Simulation summary

According to r2SCAN+rVV10, the etch step (*O)3SiF + HF(g) → (*O)2SiF2 + *OH (HF breaking the Si-O back bond, with a neighbouring group of the surface as the proton's relay) on amorphous SiO2 with an OH coverage of 4.1 nm⁻² (bonded neighbors of one Si in the initial state: F (1.58 Å), O (1.60 Å), O (1.61 Å), O (1.63 Å), lateral cell area 1.45 nm²) (remark: one patch of a glass that a learned potential made; one site of one small amorphous model; the reference surface relaxed to a lower form; the surface is metastable, as it has a lower form) has a QTAIM charge of the reacting Si atom in the transition state of 3.37 e and a QTAIM charge of the reacting F atom in the transition state of -0.86 e.